formula & symmetry & system & theory & remark & result \\
\hline
organosilicate glass (SiCOH) with one methyl group to three Si (modelled as Si30C10O55H30) & - & reaction Si-CH3 + HBr → Si-Br + CH4 of one molecule with one Si-CH3 bond, at one 1.83 Å bond picked for a low transition state, with the attacked Si bonded to 3 O and 1 C, and the leaving C to 3 H and 1 Si at angles of 110°, 110° and 112° to the bond & r²SCAN+rVV10 & barely checked against measurements; the glass is a bond-switching model; probably about 0.2 eV too low, to judge by coupled cluster on molecules & transition-state energy (relative to the free gas and the empty glass) 1.38 eV; activation barrier (from the molecule's lowest state beside the bond) 1.61 eV \\
initially bare Si(111), with adatoms and rest atoms (2×2), after adsorbing 15.6 Cl per nm² & - & 1.53 nm² cell & r²SCAN+rVV10 & a rebuilt layer, which a real surface needn't reach; this method missed its lab check on level shifts & shift of the vacuum level from the unmodified surface (against the potential deep in the slab) 1.01 eV \\
CCCH2CHC(O)O* dissociation to CCCH2CC(O)O* + H* at the (100) surface of iridium & - & - & optB88-vdW//rev-vdW-DF2 & the same calculation in rev-vdW-DF2 missed its lab check & activation barrier from the adsorbed reactant 0.59 eV \\
Zr & P63/mmc & interstitial F, most stable site, F next to 6 Zr & r2SCAN & rough, from a coarse k-mesh & relaxation volume 4.7 Å³ \\
amorphous In-Ga-Zn oxide (In:Ga:Zn = 2:3:1) & - & O atom (bonded to 1 In and 2 Ga; to 1 In and 3 Ga without the defect; 2.81 Å from the defect) at interstitial H (charge -1; as a hydroxyl; nearest metals In at 2.6 Å, Ga at 2.8 Å, In at 2.9 Å, Ga at 3.0 Å and In at 3.1 Å) & HSE06 on r²SCAN geometries & such values missed their lab check; a learned potential made the glass; metals trap two of the electrons, and in HSE06 such forms are almost never as stable as charge +1; includes a lasting rearrangement of the glass & quadrupole coupling C_Q of ¹⁷O 5.58 MHz \\
amorphous In-Ga-O with In:Ga = 1:2 & - & Ga atom (bonded to 4 O; 3.60 Å from the defect) at interstitial H (charge -1; as H on metal; nearest metals Ga at 1.8 Å, In at 2.0 Å, In at 2.1 Å, Ga at 3.0 Å and Ga at 3.6 Å) & r2SCAN & such values missed their lab check; a learned potential made the glass; usually not the lowest form at this charge & quadrupole coupling C_Q of ⁷¹Ga -17.0 MHz; field-gradient asymmetry η 0.24 \\
oxygen vacancy (V_O) close to the interface between amorphous La2O3 and amorphous HfO2 & - & 3.2 Å into the amorphous HfO2 from interface 2, at a site bonded to 3 Hf, Fermi level at the VBM of amorphous La2O3, against O2 molecules & r2SCAN & one site in one model; not checked against measurements & formation energy (charge +1) 3.63 eV; formation energy (charge 0) 6.45 eV; formation energy (charge -1) 9.80 eV; formation energy (charge -2) 13.42 eV \\
zinc-blende GaP & F-43m & O on P's site next to a vacancy of Ga, charge 0, spin 1, about C3v symmetry, nucleus: P with 4 Ga at 2.36 to 2.37 Å, 3.91 Å from the atom with the most spin, mean of 3 alike & HSE06 & - & net spin on the atom (in its Voronoi cell) 0.031 electrons; net s spin on the atom (in its PAW sphere) 0.001 electrons; net p spin on the atom (in its PAW sphere) 0.019 electrons \\
(-111) facet of monoclinic HfO2 hydroxylated to 2.3 terminal and 2.3 bridging OH sites per nm² & - & band of the twist of CH2 bonded to Al and C (mixed with the rock of CH3 bonded to C; one mode per cell) at the reacting site after the step O-H* + AlEt3 → O-AlEt2* + C2H6, 1.3 nm² cell & rev-vdW-DF2 & not checked against measurements; the product may have lower forms & infrared intensity (per cell, field normal to the surface) 0.4 km/mol \\
interstitial hydrogen in amorphous indium gallium magnesium oxide (In:Ga:Mg = 1:1:1) & - & 154-atom sample no. 4 & HSE06 (relaxed in HSE06) + transition-state theory with r²SCAN prefactors & a learned potential made the glass; the activation energy is too high, to judge by measurements on In-Ga-Zn oxides & log10 of the defect's diffusivity in cm²/s (at 100 °C, Fermi level at the conduction band minimum, with trapping at charge -1) -19.8; log10 of the defect's diffusivity in cm²/s (at 200 °C, Fermi level at the conduction band minimum, with trapping at charge -1) -15.7; log10 of the defect's diffusivity in cm²/s (at 300 °C, Fermi level at the conduction band minimum, with trapping at charge -1) -13.1; log10 of the defect's diffusivity in cm²/s (at 400 °C, Fermi level at the conduction band minimum, with trapping at charge -1) -11.2 \\
orthorhombic MgZnO2 & Pmc2_1 & Ta_Zn, an ordered alloy & DD-RSH-CAM & this charge state isn't settled & distance from the Ta atom to its nearest neighbour, O (charge +3) 1.88 Å; displacement of the Ta atom from the lattice site (charge +3) 0.25 Å; distance from the Ta atom to its nearest neighbour, O (charge +2) 1.87 Å; displacement of the Ta atom from the lattice site (charge +2) 0.21 Å; distance from the Ta atom to its nearest neighbour, O (charge +1) 1.85 Å; displacement of the Ta atom from the lattice site (charge +1) 0.16 Å \\
wurtzite AlN & P63mc & Ca on Al's site next to Hf on Al's site, in its lowest form at each charge & r2SCAN & not checked against measurements & relaxation volume (charge 0) 19.9 Å³; slope of the formation energy with tensile biaxial strain in the (001) plane (charge 0) -499 meV/%; slope of the formation energy with tensile strain under uniaxial stress along [100] (charge 0) -178 meV/% \\
cubic dysprosia & Ia-3 & vanadium at the Dy position, on the 24d site with 6 O neighbours at a mean 2.28 Å, with the pure elements as reservoirs & r²SCAN with HSE06 band edges & the guest's 4f shell is frozen; not checked against measurements & formation energy with Fermi level in mid gap 3.61 eV; most stable charge with Fermi level in mid gap 1 e \\
initially bare W(110), after adding 14.2 F per nm² & - & one impact of a neutral 25 eV Ar atom, incident along the normal, aimed at a point 0.1 Å from the highest W atom, on a line that passes 1.27 Å from F 1.6 Å above the top and 1.48 Å from F 1.6 Å above the top, slab at 0 K, depths below the host's highest atom, negative above it & r²SCAN molecular dynamics & one trajectory, not a mean & gain in potential energy (at 1.2 fs) -0.02 eV; gain in potential energy (at 7.1 fs) 0.15 eV; gain in potential energy (at 13 fs) 1.70 eV; gain in potential energy (at 20.4 fs) 8.17 eV; gain in potential energy (at 31.1 fs) 17.10 eV; gain in potential energy (at 35.6 fs) 14.26 eV \\
MgCl2(10-14) & - & ligand transfer Cl* + Zn(C2H5)2 → C2H5* + ZnCl(C2H5), which hands C2H5 to a top Mg atom (originally bonded to 5 Cl), 1.56 nm² cell & HSE06-D3(BJ)//r²SCAN+rVV10 & r2SCAN+rVV10 missed its lab check on barriers; a lower path may exist; the product has a lower form; the saddle may be that of another motion & overall barrier (largest rise from any state to a later one, desorption included) 2.14 eV \\
gallium(III) nitride & - & V_Ga–Si_Ga complex, charge 0, C1 symmetry, local vibrational mode: the 5th highest of 7, in a phonon gap & r2SCAN & the ground state's spin is unsure & share of the mode's kinetic energy (on an N 1.70 Å from the defect's Si) 0.36; share of the mode's kinetic energy (on the defect's Si) 0.22; share of the mode's kinetic energy (on an N 1.80 Å from the defect's Si, the highest in share of 3 such) 0.10; share of the mode's kinetic energy (on an N 1.80 Å from the defect's Si, the 2nd highest in share of 3 such) 0.07; share of the mode's kinetic energy (on a nearby Ga, the higher in share of 2 such) 0.07; share of the mode's kinetic energy (on a nearby Ga, the lower in share of 2 such) 0.06 \\
bare, unpassivated (110) InAs & - & Cl atom (in Cl3Hf; bonded to Hf; Cl-Hf 2.33 Å; one of 2 alike) of the adsorbed product of the step HfCl4 → HfCl3* + Cl*, coverage 0.64 per nm² & r²SCAN ΔSCF on r²SCAN+rVV10 geometries & not checked against measurements; the product may have lower forms & core-level Cl 2p3/2 binding-energy shift (relative to Cl bonded to Hf in gaseous HfCl4) -1.47 eV; initial-state part of the Cl 2p3/2 shift (relative to Cl bonded to Hf in gaseous HfCl4) 0.39 eV; final-state (screening) part of the Cl 2p3/2 shift (relative to Cl bonded to Hf in gaseous HfCl4) -1.86 eV \\
α-quartz SiO2(0001) with 9.7 F per nm² & - & etch step (*O)SiF3 + CF4(g) → *OCF3 + SiF4(g) (CF4 breaking the last Si-O back bond; once the site has reacted with 1 HF), 1.44 nm² cell & r²SCAN+rVV10 & one edge is a state of the slab's back & lowest unoccupied level of the slab (after the step, with any gaseous product gone, relative to vacuum) -2.65 eV \\
a shorted capacitor of wurtzite Al0.67Sc0.33N (0001) between W(110) electrodes & - & 8 cation planes thick, ordered alloy with zigzag chains of the rarer cation, bcc W strained to fit the film, abrupt single-domain model, with 1 N added for each outermost cation at its top interface, polarized toward the top interface & TASK on r²SCAN+rVV10 geometries & not checked against measurements & shift of the top interface's electron barrier from the stoichiometric interface's 0.51 eV \\
H-covered Ge(110) surface, apart from the reacting sites & - & reaction I* + H* → HI(g) (recombinative desorption) at two bonded surface atoms (Ge-I and Ge-H), 1.36 nm² cell & HSE06-D3(BJ)//r²SCAN+rVV10 with a ωB97M-V cluster correction & not checked against measurements & reaction energy (to the separated products) 2.52 eV; reaction energy (to the adsorbed products, before desorption) 2.04 eV; desorption energy of the gaseous product 0.48 eV \\
amorphous Ga-Zn oxide (Ga:Zn = 1:1) & - & H atom (of a hydroxyl; nearest O at 1.013 and 1.57 Å; its O has Ga at 1.83 Å (which has 4 O), Ga at 1.92 Å (5 O)) at interstitial H (charge +1; as a hydroxyl; nearest metals Zn at 2.5 Å, Ga at 2.5 Å, Ga at 2.5 Å, Ga at 2.6 Å and Zn at 2.8 Å) & HSE06 on r²SCAN geometries & such values missed their lab check, which had only other elements; a learned potential made the glass; includes a lasting rearrangement of the glass & quadrupole coupling C_Q of ²H 0.161 MHz; field-gradient asymmetry η 0.16 \\
luzonite-type Ga3AlAs4 & - & Pb_Ga, an ordered alloy & r2SCAN & - & Bader charge of the Pb atom (defect charge +1) 0.61 e; Bader charge of the Pb atom (defect charge 0) 0.59 e; Bader charge of the Pb atom (defect charge -1) 0.58 e \\
zircon (ZrSiO4) & - & Y_Zr–F_O complex, charge +1, spin 1/2, about C1 symmetry, nucleus: Si with 4 O at 1.62 to 1.66 Å, 3.03 Å from the atom with the most spin & PBEsol on HSE06 geometries & - & net spin on the atom (in its Voronoi cell) -0.003 electrons \\
baddeleyite (zirconium dioxide) & - & vanadium at the Zr position, net spin 1 μB at charge 0 and 2 μB at charge -1 & DD-r²SCAN + one-dimensional multiphonon theory with HSE06 coupling & the carrier changes its orbital on the way; from an extrapolated curve; such values missed their lab check badly, and real capture can be far faster & direct multiphonon capture cross-section at 300 K (electron capture at charge 0) 4.4e-21 cm² \\
pristine (0001) facet of Ru & - & ordered monolayer of the alcohol C10H5F17O (R-OH → RO* + ½ H2, R = 1H,1H,2H,2H-perfluorodecyl), 2.65 molecules per nm², 1 per cell & rev-vdW-DF2 & this kind of calculation missed its lab check & monolayer thickness (from the uncoated surface's top atom to the molecules', not counting H) 11.2 Å \\
aqueous Si-O scission with HF as the etching species (SiF3-OSiH3 cluster for SiO2) & - & no further explicit waters, etchant at 1 mol/L, associative path & ωB97M-V/C-PCM//B3LYP-D4 & this method missed its lab check & Gibbs energy of the reactant complex relative to the separated reactants (25 °C) 16.7 kJ/mol; Gibbs energy of the first transition state relative to the separated reactants (Si-F forms and H transfer, 25 °C) 105.7 kJ/mol; Gibbs energy of the intermediate relative to the separated reactants (adduct, 25 °C) 22.0 kJ/mol; Gibbs energy of the product complex relative to the separated reactants (25 °C) 23.9 kJ/mol \\
amorphous HfO2 film on amorphous SiO2 & - & O atom (bonded to 1 H at 0.97 Å and 3 Hf at 2.27 to 2.39 Å; bonded to the added H; 2.3 Å into the amorphous HfO2 from the interface) at an O vacancy with added 2 H (charge +4; 0.3 Å into the amorphous HfO2 from the interface) in a stack & PBEsol ΔSCF on HSE06 geometries & atoms' shifts narrowly missed their lab check; one small model of the interface; includes a wider rearrangement of the stack; an unsure alignment; the passivant doesn't stay bonded at the defect & core-level O 1s binding-energy shift (relative to the same atom without the defect) 2.54 eV; initial-state part of the O 1s shift (relative to the same atom without the defect) 1.90 eV; final-state (screening) part of the O 1s shift (relative to the same atom without the defect) 0.64 eV \\
bare (0001)-oriented α-Al2O3 substrate & - & ordered monolayer of the carboxylic acid C7HF5O2 (R-COOH → RCOO* + H*, R = pentafluorophenyl, H* on a surface anion), 2.04 molecules per nm², 2 per cell & rev-vdW-DF2 & this kind of calculation missed its lab check; a surface atom has sunk, which raises the work function, and another form may be as low & monolayer thickness (from the uncoated surface's top atom to the molecules', not counting H) 5.2 Å \\
one H atom on free-standing monolayer h-BN with a four-atom hole (one N and its three neighbours) whose 6 rim atoms each carry one H & - & at the transition state for passing through & HSE06-D3(BJ) on r²SCAN+rVV10 geometries & changing places with one of the sheet's atoms may be far easier & net spin moment 1 μB; computed gap between the filled and empty levels at Γ (in a periodic sheet of 74 atoms) 3.15 eV \\
amorphous Ga-Zn-O with Ga:Zn = 2:1 & - & O atom (neighbours Ga at 1.89 Å (which has 4 O), Ga at 1.91 Å (4 O), Zn at 2.11 Å (4 O), Zn at 2.20 Å (4 O)), defect-free, quenched sample 2, 1 eV broadening, energy scale calibrated to ZnO's measured peak & LAK with a full core hole on r²SCAN geometries & not checked against measurements; a learned potential made the glass & peak cross-section of the O K-edge absorption (1st of 2 peaks) 1.43 Mb; peak cross-section of the O K-edge absorption (2nd of 2 peaks) 0.79 Mb \\
SiH3Cl adsorbed on Si-terminated TaSi2(10-12) precovered with 6.5 I per nm² & - & 1.53 nm² cell & r²SCAN+rVV10//rev-vdW-DF2 & the same calculation in rev-vdW-DF2 missed its lab check on clean surfaces; the surface itself rearranges; an adsorbed state may be short-lived & adsorption energy (negative if bound) -0.27 eV \\
isolated slab with 8 metal-atom layers built from bulk P42/nmc Hf0.5Zr0.5O2 in the (100) orientation & - & indexed on a 3.6 × 3.6 × 5.2 Å cell, Hf and Zr in alternate planes, with 1 × (O added as a peroxide) on each face per 37 Å² cell & r²SCAN+rVV10 & not checked against measurements; it may have no barrier to the lower form; only metastable & spacing between cation layers 1 and 2 (counted from the face with the higher vacuum level) 1.460 Å; spacing between cation layers 2 and 3 (counted from the face with the higher vacuum level) 1.981 Å; spacing between cation layers 3 and 4 (counted from the face with the higher vacuum level) 1.720 Å; spacing between cation layers 4 and 5 (counted from the face with the higher vacuum level) 1.853 Å; spacing between cation layers 5 and 6 (counted from the face with the higher vacuum level) 1.716 Å; spacing between cation layers 6 and 7 (counted from the face with the higher vacuum level) 1.993 Å \\